DFT results

Cu3BaO4 (Cmmm), biaxial ε∥ = +2%, (010) plane
functional: PET-OMat-S (machine-learned potential)
wavenumber of the lowest-lying optical phonon at the Brillouin zone centre (negative if imaginary): 90.11 1/cm

SrPbHf2O6 (Imm2)
functional: DFT-PBEsol
wavenumber of the lowest-lying optical phonon at the Brillouin zone centre (negative if imaginary): 38.74 1/cm
direction-averaged optical dielectric constant: 5.419
long-wavelength index of refraction (isotropic average): 2.328

Sn2Mg2Se3Te (Cm), biaxial ε∥ = -1%, (100) plane
functional: DFT-r2SCAN
cell volume per atom: 25.5 Å³ per atom

MgRuO4 (Pnc2)
functional: DFT-HSE06
remark: doubtful: it relaxed to a cell whose proportions differ from the given one's by over 8%
enthalpy of formation: -1.30 eV per atom

Cd2GaAl (C2/m)
functional: DFT-PBEsol
remark: without LO-TO splitting
ω_max(Γ): 202 1/cm

W5Mo3 (Cmmm)
functional: DFT-PBEsol
resistivity ρ at 300 K: 5.6 uOhm cm

SnGe9 (I-4m2)
functional: DFT-HSE06
cell volume per atom: 24.1 Å³ per atom

Cu5Ag (R32)
functional: DFT-PBEsol
remark: without LO-TO splitting
ω_max(Γ): 246 1/cm

Cd5S4Se (R3m), at a pressure of 4 GPa
functional: Stillinger-Weber (force field)
wavenumber of the lowest-lying optical phonon at the Brillouin zone centre (negative if imaginary): 50.84 1/cm

HfTiCSb (P63mc)
functional: HISS+SOC
D(E) averaged from about 0.2 eV below to about 0.2 eV above EF: 0.423 states/eV per atom

GaRuGe (F-43m)
functional: DFT-PBEsol
remark: without LO-TO splitting
ω_max(Γ): 187 1/cm

Al3CoRu2 (P4/mmm)
functional: DFT-r2SCAN
wavenumber of the lowest-lying optical phonon at the Brillouin zone centre (negative if imaginary): 134.6 1/cm

ZrAl3 (R-3m)
functional: MS-B86bl
D(E) averaged from about 0.4 eV below to about 0.4 eV above EF: 0.415 states/eV per atom

TlMgAs (P4/nmm)
functional: PET-OMAD-S (machine-learned potential)
remark: without LO-TO splitting
ω_max(Γ): 265 1/cm

cobalt monoboride (CoB) (P63/mmc), at the lattice parameters of IrB
functional: MS-PBEl
computed energy band gap: 0.00 eV
measured: unstrained CoB (Pnma): band gap 0 eV (a metal, no gap)

Pd2TlRbCs2S4 (Cm), under +1.12% shear between [001] and [010]
functional: DFT-HSE06
computed energy band gap: 2.21 eV

ZrAlSiN (P63mc)
functional: SCAN+rVV10
cell volume per atom: 13.4 Å³ per atom

HgMg2P2 (P3m1)
functional: DFT-r2SCAN
computed min. direct gap: 0.717 eV

SnZr2S2Se4 (C2)
functional: r2SCAN+D3(BJ)
cell volume per atom: 25.3 Å³ per atom

HgSb2F8 (C2/m)
functional: DFT-r2SCAN
ρ_calc: 5.529 g/cm^3
average nearest-neighbour interatomic distance: 2.049 Å
cell length b: 7.185 Å
unit cell dimension c: 5.244 Å
cell angle beta (conventional cell): 108.4 deg
avg. distance from Sb to its 8 NNs: 2.490 Å

GaHgSbTe (R3m)
functional: ωB97X
computed energy band gap: 3.89 eV

GeSi2 (I41/amd), under uniaxial strain of -1% in the [100] direction
functional: Tersoff (force field)
cell volume per atom: 20.7 Å³ per atom

Mg3Ca3N4 (C2)
functional: DFT-r2SCAN
effective mass of electrons: 0.20 m_0

LaPdCu2 (R3m)
functional: DFT-HSE06
cell volume per atom: 19.8 Å³ per atom